First-principles data

Within DFT (PBEsol), the (10-10) facet of hexagonal LuCuIn in P-62m (12.6 Å film) is found to have an electron work function of 3.62 eV.